First-principles data

Q: What does r²SCAN+rVV10 give for InBeCsI4 [P2_1/m, monoclinic]?
A: The band centre from the valence band top (filled shells, I 5p) is -2.02 eV.

Task: estimate the DFT-r2SCAN result for CoSc2P [Amm2, orthorhombic].
Answer: elastic constant (C44) 63.0 GPa, elastic constant (C55) 87.5 GPa and elastic constant (C66) 92.4 GPa

Q: What does DFT-r2SCAN give for SrCa2Si3O9 [P-1]?
A: The electrons per atom (filled shells, Si 3p) is 0.9, the band centre from the valence band top (filled shells, Si 3p) is -4.14 eV, the electrons per atom (filled shells, O 2p) is 5.2 and the band centre from the valence band top (filled shells, O 2p) is -2.34 eV.

Q: What does r²SCAN+rVV10 give for SnMgPb2Cl8 [P2/m, monoclinic]?
A: The electrons per atom (filled shells, Cl 3p) is 5.5 and the band centre from the valence band top (filled shells, Cl 3p) is -2.58 eV.

Task: estimate the DFT-r2SCAN result for AgAl11O17 [Cmcm].
Answer: mean Bader charge (Ag) 0.74 e, mean Bader charge (Al) 2.58 e and mean Bader charge (O) -1.71 e

Q: What does DFT-r2SCAN give for YbRu [Pm-3m]?
A: The permittivity at 633 nm (ε1) is -7.2 and the permittivity at 633 nm (ε2) is 12.

Q: What does r²SCAN+rVV10 shifted to the HSE06 gap give for C30H10Eu4O26 [P-1]?
A: The refractive index at 589 nm (at 7° from a) is 1.90, the refractive index at 589 nm (nearly perpendicular to the ab plane) is 2.05 and the refractive index at 589 nm (at 23° from b) is 2.16.

Q: What does r²SCAN+rVV10 give for Ho3SmK4Se8 [R-3m, rhombohedral]?
A: The energy above hull is 2 meV/atom and the density is 5.22 g/cm³.

Q: What does DFT-r2SCAN give for PbZnCa [P6_3mc, hexagonal]?
A: The states at the Fermi level per eV per atom of its element (Ca 3d) is 0.11, the states at the Fermi level per eV per atom of its element (Zn 3d) is 0.003, the states at the Fermi level per eV per atom of its element (Pb 6s) is 0.007 and the states at the Fermi level per eV per atom of its element (Pb 6p) is 0.092.

Q: What does DFT-HSE06 give for NiIrSbO6 [P42nm]?
A: The theoretical least direct gap is 1.75 eV.

Task: estimate the DFT-r2SCAN result for Rh2FeSi [P4/mmm].
Answer: site moments (Rh) 0.30 μB and site moments (Fe) 3.34 μB

Task: estimate the DFT-r2SCAN result for CdAuSr [Pnma, orthorhombic].
Answer: absorption of a small sphere in water (400 to 700 nm) 25 μm²/μm³ and absorption of a small sphere in water (700 to 1350 nm) 6.5 μm²/μm³

Task: estimate the DFT-r2SCAN result for Sc4SiAsTe2 [P2/m, monoclinic].
Answer: energy of formation -1.3 eV/atom

Task: estimate the r²SCAN+rVV10 result for Ba6AsSe3S2 [C2/m, monoclinic].
Answer: energy above hull 79 meV/atom, cohesive energy 4.71 eV/atom and density 4.71 g/cm³

Task: estimate the DFT-HSE06 result for C15H13FO3S [P-1].
Answer: theoretical band gap 4.5 eV

Task: estimate the r²SCAN+rVV10 result for C5H5AgN2O4 [C2/c, monoclinic].
Answer: mean Bader charge (Ag) 0.71 e, mean Bader charge (C) 0.34 e, mean Bader charge (O) -0.73 e, mean Bader charge (N) -0.24 e and mean Bader charge (H) 0.20 e

Q: What does DFT-r2SCAN give for PuThH5 [P4/mmm, tetragonal]?
A: The states at Fermi level with spin-orbit coupling is 0.57 per eV per atom.

Task: estimate the DFT-r2SCAN result for Al3PtPd2 [P4/mmm, tetragonal].
Answer: resistivity times mean free path along worst axis 11.3 ×10⁻¹⁶ Ω m²

Task: estimate the DFT-r2SCAN result for Sc6PdCu5 [Cmmm].
Answer: wavelength (dip in reflectance) 470 nm and reflectance (dip in reflectance) 25 %

Task: estimate the DFT-r2SCAN result for Au2Sc2Ca [P4/mbm, tetragonal].
Answer: states at the Fermi level per eV per atom of its element (Ca 3d) 0.56, states at the Fermi level per eV per atom of its element (Sc 3d) 1.18 and states at the Fermi level per eV per atom of its element (Au 5d) 0.055

Task: estimate the r²SCAN+rVV10 result for La4IrAsTe2 [P2/m].
Answer: energy of formation -1.6 eV/atom

Task: estimate the DFT-r2SCAN result for Co5Fe2 [R-3m, rhombohedral].
Answer: bulk modulus 202 GPa

Task: estimate the r²SCAN+rVV10 result for 1T-Gd2CCl2 [P-3m1, trigonal].
Answer: bulk over shear modulus 1.74, longitudinal sound speed 3.47 km/s, transverse sound speed 1.98 km/s, mean sound speed 2.20 km/s, Debye temperature 232 K and minimum lattice thermal conductivity 0.52 W/(m K)

Q: What does r²SCAN+rVV10 give for C8H12NNaO10 [P-1, triclinic]?
A: The gap slope with pressure is -29.4 meV/GPa, the theoretical gap slope with log volume is 0.60 eV, the theoretical least direct gap slope with log volume is -0.02 eV and the hydrostatic bulk modulus is 20.5 GPa.

Q: What does DFT-r2SCAN give for In9Ru2Ba [P6/mmm, hexagonal]?
A: The nearest neighbours (Ru–In) is 2.60 Å and the nearest neighbours (Ba–In) is 3.86 Å.

Task: estimate the DFT-r2SCAN result for KGeO(PO4) (potassium germanyl phosphate) [Pna2_1, orthorhombic].
Answer: energy above hull 0.0 meV/atom, cohesive energy 5.03 eV/atom and density 3.69 g/cm³

Q: What does DFT-r2SCAN give for Pb3Sr [Pm-3m, cubic]?
A: The mean Bader charge (Sr) is 1.31 e and the mean Bader charge (Pb) is -0.44 e.

Task: estimate the DFT-r2SCAN result for IrCaTeO6 [P-31c, trigonal].
Answer: volume 13 Å³/atom

Task: estimate the DFT-r2SCAN result for Ni6MoTi [Pmm2, orthorhombic].
Answer: interband ε2 (3 eV) 27 and interband ε2 (5 eV) 8.3

Task: estimate the DFT-r2SCAN result for VRuRhAl [F-43m].
Answer: magnetisation 0.22 T and spin polarisation at Fermi level 96 %

Task: estimate the r²SCAN+rVV10 result for ordered Cs0.5K0.375Li0.125Br [R-3m, rhombohedral].
Answer: nearest neighbours (Li–Br) 3.06 Å, nearest neighbours (K–Br) 3.24 Å and nearest neighbours (Cs–Br) 3.53 Å

Task: estimate the r²SCAN+rVV10 result for Pu2PaTl3Te6 [C2/m, monoclinic].
Answer: band centre from the Fermi level (filled shells, Te 5p) -2.97 eV